Compound; Space group; Case; Functional; Remark; Result
tetragonal SbCoS₃; P4mm, tetragonal; at p = 2.5 GPa; PBEsol; -; V/N 17.9 Å^3/atom
Cd2STe; P-4m2; +0.5% biaxial strain in the (110) plane; HSE06@PBE; -; calculated E_g 1.11 eV
Hf2Ti4C3N3; Cm; -; r2SCAN; -; V/N 10.6 Å^3/atom
monoclinic ordered GeS₀.₅Te₀.₅; Cm, monoclinic; +2.4% axial strain in the [100] direction; rev-vdW-DF2; -; "energy difference ΔE with respect to the unstrained lattice 1.346 meV atom⁻¹; axial stress under uniaxial loading (tensile positive) 0.682 GPa"
tetragonal TiNiCuZn; P4mm, tetragonal; -; r2SCAN; -; "density of states within about 0.2 eV of the Fermi energy 0.649 states/eV per atom; average electron speed at the Fermi level 3.438 10⁵ m/s"
SnSeTe; -; sheet, with the lattice vectors of MoSeTe; PBE; doubtful; electron work function 5.41 eV
Mg2Zn5S6Se; R3m; -; PBE; -; "theoretical density 3.576 g/cm3; average nearest-neighbor distance 2.385 Å; lattice constant a 3.922 Å; unit-cell parameter c 67.65 Å; Mg-site bond length averaged over the 4 nearest neighbours 2.464 Å"
tetragonal SiO₂; I4₁/amd, tetragonal; biaxially strained by +4.5% in the (100) plane; BKS (force field); -; "energy difference ΔE with respect to the unstrained lattice 57.78 meV atom⁻¹; avg. in-plane stress (+ = tension) 22.41 GPa"